Calculated properties

[rev-vdW-DF2] CH3NH adsorbed on Si/Ti-terminated C54-TiSi2(131) (axes a < b < c) (remark: this method missed its lab check): energy of formation from CH4(g), NH3(g) and H2(g) = -0.25 eV
[HSE06 (relaxed in HSE06)] nitrogen substituting for oxygen in amorphous indium gallium oxide with In:Ga = 1:1, for E_F at the conduction band minimum and ½N2 and ½O2 reservoirs, at the oxygen site formerly bound to gallium at 1.84 and 1.84 Å and indium at 2.18 Å (remark: a learned potential made the glass; not checked against measurements, and a related check on crystals missed; one site in one model; includes a lasting rearrangement of the glass): E_f (q = +1) = 4.93 eV
[HISS] nitrogen substituting for oxygen in amorphous indium zinc oxide with In:Zn = 5:1, relative to half a molecule each of N2 and O2, electron chemical potential at the CBM, O site originally bonded to In at 2.09, 2.14 and 2.19 Å (remark: a learned potential made the glass; not checked against measurements, and a related check on crystals missed; a single hole may be bound too weakly; one site in one model): E_f (q = 0) = 4.87 eV
[RPBE//rev-vdW-DF2] Al(CH3CH(CH2)CH3)3Cl adsorbed on Al-terminated θ-CuAl2(001) (remark: the same calculation in rev-vdW-DF2 missed its lab check): formation energy w.r.t. Al(s) + CH4(g) + HCl(g) + H2(g) = 8.45 eV